{"compound": "Ag at the bcc Mo Σ13 (431)[-111] symmetric tilt boundary", "system": "most open Mo substitutional site, solute coverage 1/1.01 nm⁻²", "method": "r²SCAN", "remark": "this method missed its lab check", "segregation energy from a substitutional site in bulk Mo (negative if bound) [eV]": -0.73}